When Ru(C2H5)Cl(CO)3/Ru(0001) is calculated with r2SCAN+rVV10//rev-vdW-DF2 (remark: the same calculation in rev-vdW-DF2 missed its lab check; a ligand is bound by another atom than usual), the formation energy (against Ru(s), CH4(g), H2O(g), HCl(g) and H2(g)) is 3.86 eV.
We ran hybrid DFT (HSE06) on an interstitial N2 molecule in amorphous InGaZnO4 of low density (4.75 g/cm³) (at a site beside a void where it rests at charge 0 as an N2 molecule, with N bonded to no metal, and N bonded to Zn at 2.30 Å, Fermi level at the conduction band minimum, against N2 gas) (remark: a learned potential made the glass; not checked against measurements; without dispersion; one site in one model) and found that its formation energy (charge 0) is -0.14 eV.